Calculated properties

AuSn₄Sb₂ (No. 12), (1 0 0) facet, 5.9-Å-thick slab by MACE-MPA-0 (machine-learned potential) => surface formation energy 0.16 J/m^2